Within HSE06, a ruthenium interstitial in ordered AlSb0.5As0.5 [P-4m2] (ordered alloy) (remark: a lower state may be missing; this method missed its lab check on levels) is found to have a FWHM at 300 K of the luminescence from hole capture by a centre of charge 0 of 0.22 eV.